Calculated properties

H-terminated Ge(110) (one H per top Ge atom) with 2.2 H per nm² replaced by Br, removal of one surface atom as GeBr(g), 1.36 nm² surface cell / HSE06//r2SCAN+rVV10 (remark: not checked against measurements; an upper bound) / lowest-energy removal cost among the sites examined, any ligands taken off the surface: 4.27 eV